DFT results

gaseous CH2Cl2, name: dichloromethane by ωB97M-V without VV10//ωB97X-D3(BJ) -> dipole moment 1.62 D, mean static electronic polarizability 6.47 Å³
nickel-doped ZrO2 in the polar Pca2_1 phase, Ni on 3.12% of cation sites with compensating V_O on 1.56% of O sites, stress-free, one quasi-random Zr31NiO63 cell, uniform polarization reversal with the polar and spacer layers swapping roles by DFT (LDA) (remark: not checked against measurements) -> switching barrier 46.0 meV per formula unit, energy of the reversed state relative to the start, with the dopants left in place 25.9 meV per formula unit, spontaneous polarization (half the charge switched along c) 52.1 μC/cm²
I-loss channel forming AsI2⁻ in DEA to gaseous AsI3 by PBE0-D3(BJ)//ωB97X-D3(BJ) (remark: not checked against measurements; a ground state's spin is unsure) -> thermochemical threshold energy at 0 K -0.07 eV
amorphous SiOC (9 at.% C, no H, modeled as Si42C10O64), one He atom, at one cell's bottleneck, in a ring of 7 Si and 7 O atoms, centred 2.3 Å from the nearest atom of the undisturbed glass, closest contact He to O 2.38 Å by PBE0-D3(BJ) on r2SCAN+rVV10 geometries (remark: not checked against measurements; the glass is a bond-switching model) -> barrier to permeation (highest point of the easiest path through the glass, relative to the free gas) 0.14 eV, barrier to diffusion (highest point of the easiest path through the glass, relative to the lowest site) 0.18 eV
beta-Ga2O3, point defect Zr_Ga, octahedral Ga site, charge +1, no free-carrier scattering, 1e20 defects/cm³, averaged over directions by r2SCAN + T-matrix and Boltzmann transport (remark: this method missed its lab check on dopants that give free carriers; the defect's scattering is probably a little low) -> lattice thermal conductivity at 200 K 25.2 W/(m K), lattice thermal conductivity at 400 K 12.0 W/(m K), lattice thermal conductivity at 600 K 7.98 W/(m K)
Al2SiO5 in non-crystalline form, reaction Si-O + NH3 → Si-NH2 + H-O of one molecule with one Si-O bond, at one 1.66 Å bond picked as typical, with the attacked Si bonded to 4 O, and the leaving O to 1 Si and 2 Al at angles of 106° and 116° to the bond by transition-state theory on r2SCAN+rVV10 (remark: not checked against measurements; a learned potential made the glass; other bonds change too; includes the molecule's move from another atom, where it may react more easily; the attacked bond doesn't fully break; no tunnelling or back reaction) -> log10 of the prefactor in s⁻¹ (including the zero-point term, 25 °C) 14.8, log10 of the prefactor in s⁻¹ (including the zero-point term, 400 °C) 14.0, log10 of the prefactor in s⁻¹ (including the zero-point term, 900 °C) 13.8
InF3(01-12), reaction In(CH3)* + F* + CH4(g) → In(CH3)2* + HF(g) at a top In atom (originally bonded to 6 F), 1.17 nm² cell by rev-vdW-DF2//r2SCAN+rVV10 (remark: not checked against measurements; a state may be metastable) -> reaction energy of the ligand's uptake 1.62 eV
free-standing (110) film of 10 cation layers cut from zinc blende (F-43m) ZnO, indexed on a 4.5 × 4.5 × 4.5 Å cell, bare by PBEsol on r2SCAN+rVV10 geometries (remark: not checked against measurements) -> surface energy (mean of both faces) 1.04 J/m², energy relative to the bulk wurtzite (P63mc) phase 202.7 meV per cation, energy of the crystal that it was cut from relative to the bulk wurtzite (P63mc) phase 13.9 meV per cation, magnitude of the difference between its faces' vacuum levels 0.00 eV
CuAl2 [I4/mcm, #140], freestanding 1.13-nm-thick (110)-oriented thin film, 11 atomic layers, both faces Al-terminated and cut 0.77 Å above the next Cu layer by RPBE on rescaled r2SCAN geometries (remark: not checked against measurements) -> excess energy over the bulk crystal (0 K, surplus atoms referred to Cu metal) 0.131 eV/atom, excess energy per nominal surface area (0 K, surplus atoms referred to Cu metal) 0.79 J/m²
wurtzite GaN with La on 41.7% of the cation sites, stress-free, one quasi-random Ga28La20N48 cell, single domain by DFT-HSE06 (remark: not checked against measurements) -> piezoelectric constant e33 1.39 C/m², piezoelectric constant e31 -0.76 C/m², piezoelectric constant e15 -0.55 C/m², piezoelectric constant e31,f of a clamped film -1.48 C/m²
bixbyite In2O3, (F_O–C_O) defect complex, charge +1, atom: In with 4 O at 2.16 to 2.26 Å, 1 C at 2.20 Å and 1 F at 2.44 Å, 2.2 Å from the defect by r2SCAN ΔSCF (remark: such values missed their lab check, which had only other elements) -> core-level In 3d binding-energy shift (relative to the same site in the perfect crystal) 0.05 eV, core-level In 3d binding-energy shift (relative to the mean over In's sites in the perfect crystal) 0.01 eV, initial-state part of the In 3d shift (relative to the same site in the perfect crystal) 0.33 eV, final-state (screening) part of the In 3d shift (relative to the same site in the perfect crystal) -0.28 eV
CH3CH2CHCH2* → CH3CHCHCH2* + H* on Rh(211) by optB88-vdW//rev-vdW-DF2 (remark: not checked against measurements) -> reaction energy (each species adsorbed separately) -0.54 eV
atomic Cl adsorbed on β-Si3N4(0001) with 6.0 F and 6.0 NH per nm², coverage 0.67 per nm² by RPBE-D3//r2SCAN+rVV10 (remark: not checked against measurements; the gap nearly closes, so it's sensitive to the cell and method) -> adsorption energy (negative if bound) -0.52 eV, adsorption energy (against half a free Cl2 molecule) 0.77 eV
MoPt2 [Immm, #71] by DFT-r2SCAN (remark: not checked against measurements; the lattice has imaginary phonons at 295 K in one or more functionals) -> share of the Fermi surface area (open sheets) 95 %, share of the Fermi surface area (closed hole pockets) 5 %
native oxide of tungsten, modeled as amorphous WO3 with 4.1 OH per nm², reaction C2H5O* → C2H4 + O* + H* at a full inhibitor layer of ethanol (bound by EtOH + OH* → C2H5O* + H2O; 3.4 per nm²), 1.46 nm² cell by r2SCAN+rVV10 (remark: may be too low, as electrons probably enter the slab's coarsely sampled conduction band; one patch of a glass that a learned potential made) -> H-O distance at the transition state (a bond that the reaction forms) 1.37 Å, O-C distance at the transition state (a bond that the reaction breaks) 2.11 Å, C-H distance at the transition state (a bond that the reaction breaks) 1.26 Å, lower bound on the transition state's imaginary frequency 712 cm-1
gas-phase electron-impact dissociative ionization Ti(SiCl3)Cl3 + e⁻ → Cl⁺ + Ti(SiCl3)Cl2 + 2e⁻ by ωB97M-V//ωB97X-D3(BJ) (remark: not checked against measurements) -> thermochemical threshold energy at 0 K 16.56 eV
amorphous SiO2 with a methylated surface, used as a model of SiOCH, having 2.8 Si-CH3 and 1.4 OH per square nanometer, reaction O-H* + TiCl4 → O-TiCl3* + HCl, 1.45 nm² cell, gas at 10 Pa by transition-state theory on ωB97M-V//r2SCAN+rVV10 (remark: not checked against measurements; one patch of a glass that a learned potential made; the slab may have a lower form) -> Arrhenius activation energy of desorption of the gaseous product (250 °C) 0.22 eV, log10 of the rate constant of desorption of the gaseous product in s⁻¹ (250 °C) 12.2
bare TiN(100) versus amorphous Al2O3 with 7.2 OH per nm², initial uptake of MoOCl4 after the inhibitor butanal (100 Pa; a full layer wherever it stays), precursor at 10 Pa by transition-state theory on rev-vdW-DF2//r2SCAN+rVV10 (no better than guessing on published processes) (remark: this method missed its lab check on sticking probabilities; first steps on ideal surfaces, not a film's selectivity; one patch of a glass that a learned potential made; the limits are for a further step that takes 1 s or no time; the slab has a lower form; this approach missed its lab check on selectivity; uptake on Al2O3 is rough) -> lower limit of log10 of the uptake rate on TiN(100) over that on Al2O3 (250 °C) -16.5, lower limit of log10 of the uptake rate on TiN(100) over that on Al2O3 (400 °C) -17.0, lower limit of log10 of the uptake rate on TiN(100) over that on Al2O3 (550 °C) -17.3, upper limit of log10 of the uptake rate on TiN(100) over that on Al2O3 (250 °C) -3.4, upper limit of log10 of the uptake rate on TiN(100) over that on Al2O3 (400 °C) -3.9, upper limit of log10 of the uptake rate on TiN(100) over that on Al2O3 (550 °C) -4.1
am-InGaZnO4, Zn atom (neighbours O at 2.04, 2.06, 2.14 and 2.25 Å; H at 1.80 Å; nearest metal Zn at 2.74 Å; 1.8 Å from the defect) at an O vacancy holding one H (charge +1; as H on metal; the missing O was bonded to 1 In and 3 Zn; nearest metals Zn at 1.9 Å, Zn at 2.0 Å, In at 2.0 Å, Zn at 2.8 Å and Zn at 3.3 Å) by LAK on r2SCAN geometries (remark: such values missed their lab check; a learned potential made the glass; includes a lasting rearrangement of the glass; the sign means little, as η is near 1) -> quadrupole coupling C_Q of ⁶⁷Zn 18.3 MHz, field-gradient asymmetry η 0.87
amorphous multicomponent oxide with In, Ga and Zn cations in a mole ratio of 3:2:1, O atom (bonded to 1 In and 2 Ga; 3.56 Å from the defect) at an O vacancy holding one H (charge -1; as H on metal; the missing O was bonded to 2 In and 1 Zn; nearest metals In at 2.0 Å, Zn at 2.3 Å, In at 2.5 Å, Ga at 2.8 Å and Ga at 3.4 Å) by DFT-r2SCAN (remark: such values missed their lab check; a learned potential made the glass; it may ionize in a larger cell; metals trap two of the electrons, and in HSE06 such forms are almost never as stable as charge +1) -> quadrupole coupling C_Q of ¹⁷O 5.53 MHz, field-gradient asymmetry η 0.17
gas-phase formation of the bare P⁺ ion via e⁻ + P(SH) → P⁺ + SH + 2e⁻ by B2GP-PLYP-D3(BJ)//ωB97X-D3(BJ) (remark: not checked against measurements; a ground state's spin is unsure) -> thermochemical threshold energy at 0 K 13.00 eV
Ge(100)-(2×1), with one H on each dimer atom, reaction Ge-H* + WF6 → Ge-WF5* + HF (ligand exchange on a hydrogen-ended surface), 1.28 nm² cell by r2SCAN+rVV10 -> zero-point correction to the activation barrier (from the adsorbed state) -0.04 eV, zero-point correction to the transition-state energy (relative to the separated reactants) -0.05 eV, zero-point correction to the adsorption energy before reaction 0.00 eV, zero-point correction to the reaction energy (from the separated reactants to the separated products) 0.00 eV
diamond (C), point defect F_C, net spin 1 μB at charge 0 and 2 μB at charge -1 by DFT-r2SCAN (remark: may be a broken-symmetry spin state; such values missed their lab check) -> emission width at 0 K (electron capture at charge 0) 0.15 eV, emission width at 0 K (hole capture at charge -1) 0.16 eV
bare NiAl(110), surface Ni atom (bonded to 6 Al and 3 Ni, and to W of the adsorbate; 0.3 Å below the adsorbate-free surface's top heavy atom) beside intact adsorbed WF6, coverage 1.08 per nm² by r2SCAN+rVV10 (remark: partly dissociated, with a bond stretched by over 18%; may be in another magnetic state; at best metastable, as a reacted form is lower) -> shortest bond length Ni-Al 2.28 Å, longest bond length Ni-Al 2.60 Å, shortest bond length Ni-Ni 2.66 Å, longest bond length Ni-Ni 2.67 Å, bond length Ni-W (to the adsorbate) 2.41 Å